DFT results

Calculations on BaSr14La (P4/mmm, #123) with r²SCAN yield a V/N of 55.6 Å³ per atom.
With r²SCAN, we obtain for MgCoZn12 (C2/m, #12) an enthalpy of formation of -0.04 eV per atom.
With r²SCAN, we obtain for PrOsH5 (Cmcm, #63) a V/N of 9.6 Å³ per atom.
Calculations on ScIn2CrO6 (R3) with r2SCAN+U yield a shear modulus G of 84.6 GPa, a Young's modulus of 221 GPa, a Poisson's ratio of 0.31, a ρ of 6.03 g cm⁻³, a modulus of hydrostatic compression of 186 GPa and a universal elastic anisotropy index of 0.08.
Calculations on Al(SeO4)F (C2/c) with r²SCAN yield an electron density-of-states effective mass of 0.58 m0, a conduction band effective density of states Nc at room temperature of 1.1e+19 cm⁻³, a ΔE to next CB of 0.80 eV, a hole effective mass mh* of 3.1 m0, a density-of-states mass md* for holes of 3.2 m0 and a NV (300 K) of 1.4e+20 cm⁻³.
With r²SCAN, we obtain for BaMg3Ga (P2_1/m, #11) an enthalpy of formation of -0.20 eV per atom.
With r²SCAN, we obtain for hexagonal Pd2Ge (P-62m) a mean Bader charge on palladium atoms of -0.22 e and a mean Bader charge on germanium atoms of 0.44 e.
Calculations on AgMnF4·4H2O (P21/m) with r2SCAN+U+rVV10 yield a magnetization of 0.28 T.